DFT results

Sc3Pd2Zn (P4/mmm)
functional: PBEsol+SOC
remark: doubtful: the average over energy may be far from the value at the Fermi level itself, and can even change the other way
DOS near E_F (about ±0.2 eV): 0.637 states/eV per atom

HfPtSi (P63mc)
functional: DFT-PBEsol
polycrystalline longitudinal elastic wave velocity v_l: 4.579 km/s
polycrystalline transverse sound velocity: 2.419 km/s
θ_D from the mean sound velocity: 315.9 K

Ni-Sn compound Ni3Sn (Pm-3m), at the lattice parameters of Ni3Ga
functional: DFT-PBEsol
DOS near E_F (about ±0.2 eV): 0.572 states/eV per atom
mean magnitude of the group velocity on the Fermi surface: 1.770 10⁵ m/s
largest local magnetic moment (spin contribution): 0.000 μB

SrAg5 (F-43m)
functional: hybrid DFT (HSE06)
DOS near E_F (about ±0.2 eV): 0.404 states/eV per atom